First-principles data

formula	space group	functional	formation energy from the elements [eV per atom]
N2PCl	P3m1, No. 156	DFT-LDA	0.34